Crystal	Space group	Functional	Result
Pt2SrZn2	P4/nmm, #129	r2SCAN	Pt 5d electron count per atom (filled states) 9.4; E_F-referenced center of mass of the occupied Pt 5d partial DOS -3.11 eV; Zn 3d electron count per atom (filled states) 10; E_F-referenced center of mass of the occupied Zn 3d partial DOS -7.29 eV
AlPt4Sc3	P4/mmm, #123	r2SCAN	Sc 3d electron count per atom (filled states) 1.8; E_F-referenced center of mass of the occupied Sc 3d partial DOS -3.07 eV; Pt 5d electron count per atom (filled states) 9.0; E_F-referenced center of mass of the occupied Pt 5d partial DOS -3.88 eV; Al 3p electron count per atom (filled states) 2.3; E_F-referenced center of mass of the occupied Al 3p partial DOS -4.75 eV